First-principles data

| crystal | symmetry | method | result |
|---|---|---|---|
| SrCo4Al8 | I4/mmm | r2SCAN meta-GGA | strontium electric field gradient (Vzz) 2.50 ×10²¹ V/m²; ηQ(Sr) 0.00; absolute value of the nuclear quadrupole coupling constant of strontium 18.4 MHz; max. NQR freq. (Sr) 3.07 MHz; cobalt electric field gradient (Vzz) -2.22 ×10²¹ V/m²; ηQ(Co) 0.89 |
| AgAu6Ga2 | Amm2 | r2SCAN meta-GGA | silver electric field gradient (Vzz) -4.58 ×10²¹ V/m²; ηQ(Ag) 0.28; gallium electric field gradient (Vzz) 2.84 ×10²¹ V/m²; ηQ(Ga) 0.84; absolute value of the nuclear quadrupole coupling constant of gallium 11.7 MHz; max. NQR freq. (Ga) 6.51 MHz |